amorphous Ga-Zn mixed oxide with a molar Ga-to-Zn ratio of 5:1, Ga atom (bonded to 4 O; 3.12 Å from the defect) at interstitial H (charge -1; as H on metal; nearest metals Zn at 1.7 Å, Ga at 1.7 Å, Zn at 2.8 Å, Ga at 3.1 Å and Ga at 3.1 Å)
functional: r²SCAN
remark: such values missed their lab check; a learned potential made the glass; usually not the lowest form at this charge; the sign means little, as η is near 1
quadrupole coupling C_Q of ⁷¹Ga: 18.0 MHz
field-gradient asymmetry η: 0.97